DFT results

## LiPu2Rb3Se6 (space group C2/m, #12)
r²SCAN+rVV10 results
conduction-band density-of-states effective mass: 8.1 m₀
conduction band effective density of states Nc at 300 K: 5.7e+20 per cm³
gap to the next-higher conduction band in the same spin channel: 0.02 eV
energy separation to the opposite-spin conduction band minimum: 1.64 eV
hole effective mass: 7.9 m₀
mh* (DOS): 7.4 m₀

## BaDyCo4O7 (space group Cmc21)
r²SCAN+U results
conduction-band density-of-states effective mass: 9.1 m₀
conduction band effective density of states Nc at 300 K: 6.9e+20 per cm³
gap to the next-higher conduction band in the same spin channel: 0.00 eV
hole effective mass: 4.4 m₀
mh* (DOS): 7.1 m₀
valence-band effective DOS at 300 K: 4.8e+20 per cm³

## CdCl8Mn2Sn (space group P2/m, #10)
r²SCAN+U+rVV10 results
conduction-band density-of-states effective mass: 2.3 m₀
conduction band effective density of states Nc at 300 K: 9e+19 per cm³
gap to the next-higher conduction band in the same spin channel: 0.19 eV
hole effective mass: 1.3 m₀
mh* (DOS): 2.4 m₀
valence-band effective DOS at 300 K: 9.3e+19 per cm³

## Lu15O24Sc (space group C2, #5)
r²SCAN results
conduction-band density-of-states effective mass: 0.46 m₀
conduction band effective density of states Nc at 300 K: 7.7e+18 per cm³
energy distance from the lowest conduction band to the next: 0.63 eV
hole effective mass: 3.8 m₀
mh* (DOS): 5.0 m₀
valence-band effective DOS at 300 K: 2.8e+20 per cm³

## Np4PuS10 (space group I4/m, #87)
r²SCAN results
conduction-band density-of-states effective mass: 6.2 m₀
conduction band effective density of states Nc at 300 K: 3.9e+20 per cm³
gap to the next-higher conduction band in the same spin channel: 0.00 eV
energy separation to the opposite-spin conduction band minimum: 1.17 eV
hole effective mass: 1.3 m₀
mh* (DOS): 0.78 m₀

## LaAg5S4 (space group C2/m)
r²SCAN results
conduction-band density-of-states effective mass: 0.16 m₀
conduction band effective density of states Nc at 300 K: 1.6e+18 per cm³
energy distance from the lowest conduction band to the next: 1.89 eV
hole effective mass: 0.86 m₀
mh* (DOS): 1.9 m₀
valence-band effective DOS at 300 K: 6.7e+19 per cm³

## Na3NbO4 (sodium orthoniobate) (space group P2/c, #13)
r²SCAN results
conduction-band density-of-states effective mass: 6.9 m₀
conduction band effective density of states Nc at 300 K: 4.5e+20 per cm³
energy distance from the lowest conduction band to the next: 0.00 eV
hole effective mass: 4.6 m₀
mh* (DOS): 9.1 m₀
valence-band effective DOS at 300 K: 6.9e+20 per cm³

## F5K2NaOV (space group I4mm, #107)
r²SCAN+U results
conduction-band density-of-states effective mass: 13 m₀
conduction band effective density of states Nc at 300 K: 1.2e+21 per cm³
gap to the next-higher conduction band in the same spin channel: 0.00 eV
energy separation to the opposite-spin conduction band minimum: 0.78 eV
hole effective mass: 14 m₀
mh* (DOS): 11 m₀

## Ir2K3O9Y (space group P6_3/mmc, #194)
r²SCAN results
conduction-band density-of-states effective mass: 6.4 m₀
conduction band effective density of states Nc at 300 K: 4e+20 per cm³
gap to the next-higher conduction band in the same spin channel: 0.00 eV
hole effective mass: 2.5 m₀
mh* (DOS): 6.1 m₀
valence-band effective DOS at 300 K: 3.8e+20 per cm³

## NpRb2S6Sr2 (space group C2/m, #12)
r²SCAN+rVV10 results
conduction-band density-of-states effective mass: 4.3 m₀
conduction band effective density of states Nc at 300 K: 2.2e+20 per cm³
gap to the next-higher conduction band in the same spin channel: 0.04 eV
hole effective mass: 2.6 m₀
mh* (DOS): 2.7 m₀
valence-band effective DOS at 300 K: 1.1e+20 per cm³

## LiTlPu2S4 (space group Cmcm)
r²SCAN results
conduction-band density-of-states effective mass: 5.1 m₀
conduction band effective density of states Nc at 300 K: 2.9e+20 per cm³
gap to the next-higher conduction band in the same spin channel: 0.00 eV
hole effective mass: 8.5 m₀
mh* (DOS): 8.7 m₀
valence-band effective DOS at 300 K: 6.5e+20 per cm³

## Cs4TeS (space group P4/mmm)
r²SCAN+rVV10 results
conduction-band density-of-states effective mass: 0.37 m₀
conduction band effective density of states Nc at 300 K: 5.7e+18 per cm³
energy distance from the lowest conduction band to the next: 0.48 eV
hole effective mass: 2.8 m₀
mh* (DOS): 5.5 m₀
valence-band effective DOS at 300 K: 3.3e+20 per cm³

## Ca6H2IN3 (space group P-3m1, #164)
r²SCAN results
conduction-band density-of-states effective mass: 2.1 m₀
conduction band effective density of states Nc at 300 K: 7.8e+19 per cm³
energy distance from the lowest conduction band to the next: 0.18 eV
hole effective mass: 1.4 m₀
mh* (DOS): 2.5 m₀
valence-band effective DOS at 300 K: 9.9e+19 per cm³

## SbAs3Te6 (space group P21/m)
r²SCAN+rVV10 results
conduction-band density-of-states effective mass: 0.42 m₀
conduction band effective density of states Nc at 300 K: 6.9e+18 per cm³
energy distance from the lowest conduction band to the next: 0.19 eV
hole effective mass: 0.47 m₀
mh* (DOS): 0.93 m₀
valence-band effective DOS at 300 K: 2.2e+19 per cm³

## AtO6Ra2Rb (space group R-3, #148)
r²SCAN results
conduction-band density-of-states effective mass: 0.64 m₀
conduction band effective density of states Nc at 300 K: 1.3e+19 per cm³
energy distance from the lowest conduction band to the next: 3.66 eV
hole effective mass: 2.9 m₀
mh* (DOS): 5.8 m₀
valence-band effective DOS at 300 K: 3.5e+20 per cm³

## F9Ni2PbRb3 (space group P-3m1, #164)
r²SCAN+U results
conduction-band density-of-states effective mass: 5.6 m₀
conduction band effective density of states Nc at 300 K: 3.4e+20 per cm³
gap to the next-higher conduction band in the same spin channel: 0.07 eV
hole effective mass: 2.3 m₀
mh* (DOS): 3.3 m₀
valence-band effective DOS at 300 K: 1.5e+20 per cm³